Within PET-OMat-S (machine-learned potential), the NbVO₄ (100) surface (space group #35) (6.6-Å-thick slab) is found to have a γ_surf of 1.0 J/m².
Within r²SCAN+rVV10, the Mo₃VNb (110) surface (space group #63) (8.5-Å-thick slab) is found to have a γ_surf of 3.4 J/m².
Within r²SCAN+SOC, the (100) surface of TiPtPdAu (space group I-4m2) (5.9 Å film) (remark: doubtful: it includes the strain energy of another functional's geometry) is found to have a γ_surf of 2.1 J/m².
Within PBEsol, the CdSnSe₂ (110) surface (space group #123) (8.7-Å-thick slab) is found to have a γ_surf of 0.3 J/m².
the Zn₂HgS₃ (112̄0) surface (space group #156) (9.7-Å-thick slab) was studied in PBEsol, where its γ_surf equals 0.3 J/m².
Within r²SCAN+rVV10, the (001) surface of V10Mn (space group C2/m) (4.9 Å film) (remark: doubtful) is found to have a γ_surf of 2.9 J/m².
Within HSE06, the NaCl-type ScSe (110) surface (15.3-Å-thick slab) (remark: doubtful: it includes the strain energy of another functional's geometry) is found to have a γ_surf of 0.8 J/m².
Within HSE06, the CuAu₂Y₃Mg₃ (101̄0) surface (space group #189) (6.5-Å-thick slab) (remark: doubtful: it includes the strain energy of another functional's geometry) is found to have a γ_surf of 1.3 J/m².
The (100) surface of InMnF3 (space group Ama2) (4.1 Å film) was studied in BEEF-vdW (remark: not the ground state; doubtful: it includes the strain energy of another functional's geometry), where its γ_surf equals 0.2 J/m².
The (100) surface of MgAg3ZnGa (space group P21/m) (14.8 Å film) was studied in r²SCAN, where its γ_surf equals 1.0 J/m².
the Bi₂AsSe (112̄0) surface (space group #166) (10.2-Å-thick slab) was studied in LDA (remark: doubtful: it includes the strain energy of another functional's geometry), where its γ_surf equals 0.5 J/m².
The (101) surface of MgHf2Ir3 (space group P4/mmm) (12.0 Å film) was studied in MS0 (remark: doubtful: it includes the strain energy of another functional's geometry), where its γ_surf equals 2.5 J/m².
the InPd₂Hf (110) surface (space group #123) (4.7-Å-thick slab) was studied in r²SCAN+SOC (remark: doubtful: it includes the strain energy of another functional's geometry), where its γ_surf equals 1.2 J/m².
Within HSE06, the monoclinic wolframite-type WCuO₄ (001) surface (space group #13) (7.5-Å-thick slab) (remark: not the ground state) is found to have a γ_surf of 0.8 J/m².
Within HSE06, the Ga₂MgTe₄ (101) surface (space group #121) (21.4-Å-thick slab) is found to have a γ_surf of 0.3 J/m².
Within r²SCAN+SOC, the (11-20) surface of Sc4Pt2AuAg (space group R-3m) (9.3 Å film) (remark: doubtful: it includes the strain energy of another functional's geometry) is found to have a γ_surf of 1.2 J/m².
Within r²SCAN, the CoRhMnSi (110) surface (space group #216) (4.1-Å-thick slab) (remark: doubtful: it includes the strain energy of another functional's geometry) is found to have a γ_surf of 2.0 J/m².
the SnTi₆Sb₂ (101̄0) surface (space group #189) (6.2-Å-thick slab) was studied in PET-OMAD-S (machine-learned potential), where its γ_surf equals 1.6 J/m².
Within MACE-MPA-0 (machine-learned potential), the Li₃K₂Br₅ (010) surface (space group #12) (8.4-Å-thick slab) is found to have a γ_surf of 0.2 J/m².
Within HISS, the Pd₂GdSi (001) surface (space group #62) (8.3-Å-thick slab) (remark: doubtful: it includes the strain energy of another functional's geometry) is found to have a γ_surf of 1.6 J/m².
the AlCuNi (001) surface (space group #63) (3.8-Å-thick slab) was studied in HSE12s (remark: doubtful: it includes the strain energy of another functional's geometry), where its γ_surf equals 1.9 J/m².
Within r²SCAN, the (100) surface of GdCr2Si2 (space group I4/mmm) (3.8 Å film) (remark: doubtful) is found to have a γ_surf of 1.6 J/m².
Within MACE-MPA-0 (machine-learned potential), the ZnAgAu₆Ba₂ (010) surface (space group #12) (10.3-Å-thick slab) (remark: doubtful) is found to have a γ_surf of 0.5 J/m².
The (001) surface of Ba2Mg2Ga (space group C2/c) (11.2 Å film) was studied in r²SCAN+D3(BJ) (remark: doubtful: it includes the strain energy of another functional's geometry), where its γ_surf equals 0.6 J/m².